Task: estimate the rev-vdW-DF2 result for an ordered monolayer of the carboxylic acid C7HF5O2 (R-COOH → RCOO* + ½ H2, R = pentafluorophenyl) on bare Ni(111) (remark: not checked against measurements; a small difference, which magnifies errors).
Answer: differential reaction energy per molecule from 2.75 to 3.21 molecules/nm² (negative = favorable) -2.0 eV and differential reaction energy per molecule from 3.21 to 3.85 molecules/nm² (negative = favorable) -1.7 eV

Task: estimate the r2SCAN+rVV10 result for a polar o-phase (Pca21) HfO2 (111) film with 2 layers of metal ions and vacuum on both sides (top and bottom surfaces each losing 4 O per 45 Å² cell and gaining 2 F per O lost, polar direction c) (remark: not checked against measurements; it may have no barrier to the lower form; only metastable).
Answer: interlayer separation Δz between cation planes 1 and 2 (plane 1 at the positive polar surface) 3.103 Å

Task: estimate the HSE06 on r2SCAN+rVV10 geometries result for a polar o-phase (Pca21) Hf0.5Zr0.5O2 (101) film with 8 layers of metal ions and vacuum on both sides (polar axis c, Hf and Zr in alternate planes, with 1 × (O replaced by N on the positive face and H⁺ added on the negative face) per 37 Å² cell) (remark: not checked against measurements; sensitive to the arrangement of H; the k-mesh can miss a band edge).
Answer: electron affinity of the positive polar surface 2.24 eV

Q: What does LAK on r2SCAN geometries give for a Zn atom (neighbours O at 1.93, 1.98, 2.02 and 2.11 Å; nearest metal Ga at 2.75 Å; 2.3 Å from the defect) at interstitial H (charge +1; as a hydroxyl; nearest metals Zn at 2.3 Å, Zn at 2.6 Å, In at 2.7 Å, Ga at 2.7 Å and Zn at 2.7 Å) in InGaZnO4 (amorphous, quench rate = 270 K/ps) (remark: such values missed their lab check; a learned potential made the glass)?
A: The ⁶⁷Zn quadrupolar coupling constant C_Q is 21.7 MHz and the quadrupolar asymmetry is 0.67.

Q: What does HSE06 hybrid DFT give for V_O–S complex near the a-SiO2/a-InGaZnO4 interface (within non-crystalline InGaZnO4, 3.3 Å from interface no. 1) (remark: one site in one model; this method missed its lab check)?
A: The isotropic hyperfine coupling constant A_iso of the 33S nucleus with the most spin density, charge state +1 is 24.3 MHz.

Task: estimate the PBEsol on HSE06 geometries result for a nearest-neighbor Sc(Ga)–Mn(Ga) pair in wurtzite GaN (No. 186) (charge +1, spin 3/2, about Cs symmetry, nucleus: Sc with 4 N at 2.04 to 2.12 Å, part of the defect, 3.16 Å from the atom with the most spin).
Answer: net spin within the atom's Voronoi cell 0.016 electrons

Q: What does transition-state theory on PBEsol give for a single S adatom on Pd(111) (remark: the same calculation in r2SCAN+rVV10 missed its lab check on barriers)?
A: The single-path hopping rate in the most favourable direction at 25 °C is 1.4e+06 s⁻¹, the single-path hopping rate in the most favourable direction at 100 °C is 3e+07 s⁻¹, the single-path hopping rate in the most favourable direction at 250 °C is 1e+09 s⁻¹ and the single-path hopping rate in the most favourable direction at 400 °C is 7.1e+09 s⁻¹.

Q: What does rev-vdW-DF2 give for AlHCl* → AlH* + Cl* on the Al-terminated NiAl(100) surface (remark: an earlier saddle may be higher)?
A: The length of the breaking Al-Cl bond in the transition state is 3.05 Å, the magnitude of the imaginary vibrational wavenumber at the saddle point, slab kept rigid is 47 1/cm, the net atomic Bader charges summed over the adsorbate in the transition state is -1.22 e and the zero-point energy correction to the forward activation energy is -0.01 eV.

Task: estimate the BEEF-vdW on rev-vdW-DF2 geometries result for an ordered monolayer of the phosphonic acid C6H6F9O3P (R-PO(OH)2 → RPO3H* + ½ H2, R = 1H,1H,2H,2H-perfluorohexyl) on pristine (111) facet of Pt (2.5 molecules/nm², 1 per cell) (remark: not checked against measurements).
Answer: reaction energy per molecule relative to the uncoated surface and gas-phase molecules (negative = favorable) -0.78 eV and work function Φ of the uncoated substrate 5.91 eV

Task: estimate the r2SCAN molecular dynamics result for the recoil ejection of H from the surface of initially clean asymmetric-dimer Ge(100)-p(2×2) with HF added to a coverage of 1.6 × 10¹⁴ cm⁻² (T = 0 K, cell area A = 1.28 nm², outward recoil ⊥ surface, H bound to 1 surface Ge, height −0.15 Å relative to the topmost atom) (remark: not checked against measurements).
Answer: estimated kinetic energy remaining in the outward motion of H once free of the surface, given a recoil of 3.278 eV 0.08 eV and estimated kinetic energy remaining in the outward motion of H once free of the surface, given a recoil of 4.693 eV 1.52 eV

Q: What does RPBE give for the V atom at the [1-210]-axis symmetric tilt grain boundary on the (10-12) plane of hcp Ru (1 solute atom per 0.69 nm²) (remark: only its sign in r2SCAN was checked against measurements)?
A: The Δ(2γ_int) per solute atom in the Rice-Wang model, solute at its most stable site on either fracture surface (negative = embrittling) is -0.09 eV.

Q: What does PBEsol on r2SCAN geometries give for bismuth diffusion via vacancies in tungsten silicide (WSi2) (No. 139) (Si-site substitutional–vacancy pair, vacancy also on the Si site) (remark: not checked against measurements; activation energies built on it missed their lab check)?
A: The migration energy in the (001) plane is 1.14 eV, the upper limit on the migration energy for diffusion in all three dimensions is 2.04 eV and the highest transition-state energy among the impurity hops, referenced to the ground-state impurity–vacancy complex is 0.53 eV.

Q: What does r2SCAN meta-GGA give for an O atom (bonded to 3 In; 2.74 Å from the defect) at interstitial H (charge -1; as H on metal; nearest metals In at 1.8 Å, In at 2.1 Å, In at 2.8 Å, In at 3.1 Å and In at 3.2 Å) in amorphous In-Zn-O with In:Zn = 5:1 (remark: not checked against measurements; a learned potential made the glass; usually not the lowest form at this charge; without the cell's charged background, about 0.2 eV higher per unit of positive charge; with the core hole its sign may differ)?
A: The initial-state O 1s core-level binding energy shift relative to the O average in the defect-free film is -0.26 eV and the O 1s binding energy shift in the initial-state approximation, relative to the same atom without the defect is -0.17 eV.

Task: estimate the r2SCAN+rVV10 result for a free-standing (101) film of 6 cation layers cut from tetragonal (P42/nmc) ZrO2 (indexed on a 3.6 × 3.6 × 5.2 Å cell, bare, doped with 1 Ge for Zr per 45 Å² cell, dopants in the second cation layer) (remark: not checked against measurements).
Answer: mean doping-induced bond-vector change in cation layer 1 from the dopant-side face 0.21 Å, mean doping-induced bond-vector change in cation layer 2 from the dopant-side face 0.25 Å, mean doping-induced bond-vector change in cation layer 3 from the dopant-side face 0.16 Å, mean doping-induced bond-vector change in cation layer 4 from the dopant-side face 0.06 Å, mean doping-induced bond-vector change in cation layer 5 from the dopant-side face 0.03 Å and mean doping-induced bond-vector change in cation layer 6 from the dopant-side face 0.03 Å

Task: estimate the r2SCAN+rVV10 result for wurtzite-type GaN with magnesium substituted on 8.33% and silicon on 8.33% of the cation sites (film orientation (0001), +2% biaxial strain, Ga40Mg4Si4N48 simulation cell, one quasi-random structure) (remark: not checked against measurements).
Answer: longitudinal acoustic velocity along c (open circuit) 8.00 km/s

Q: What does HSE06 hybrid DFT give for a Si dangling bond (backed by three Si, a centre of the Pb family) with As in place of the Si near the interface of Si4O5N2 on (001)-oriented Si (0.9 Å from interface 1 on the Si side) (remark: one site in one model; not checked against measurements)?
A: The passivation reaction energy (negative if exothermic) exchanging atoms with grey As and Si (Fermi level at mid-gap of Si) is -1.20 eV.